DFT results

Pt4NiCu5 in C2/m, (100) surface, 13.0 Å film by r²SCAN (remark: doubtful) → WF 4.96 eV
TaPt2S3Se3 in Cm, sheet, 1 layer by r²SCAN (remark: doubtful) → WF 4.72 eV
Ba2SrCa in F-43m, (110) surface, 16.6 Å film by r²SCAN+SOC → WF 2.57 eV
NbPt3Al2 in P4/mmm, (101) surface, 5.5 Å film by HSE → WF 4.57 eV